Computed values

Task: estimate the DFT-PBEsol result for Pt₃PdGeSi₃ in Pm (+4.5% biaxial strain in the (100) plane).
Answer: volume 15.9 Å³ per atom

Task: estimate the DFT-r2SCAN result for Ti5SiN8 in F-43m.
Answer: electron effective mass 0.31 electron masses

Q: What does revPBE give for ZrTe in P-6m2 (+1.5% biaxial strain in the (0001) plane)?
A: The mean Fermi velocity is 2.867 10⁵ m/s.

Task: estimate the DFT-PBE result for YBCO (YBa2Cu3O7) (remark: doubtful).
Answer: density of states within about 0.4 eV of the Fermi level 0.300 states/eV per atom